Simulation summary

PdRhO₄ (space group P2/m)
functional: r²SCAN
remark: the magnetic order is undecided
magnetization M: 0.16 μB/atom

Ti₁₁IrO₂₄ (space group C2)
functional: r²SCAN+U
remark: the magnetic order is undecided
magnetization M: 0.03 μB/atom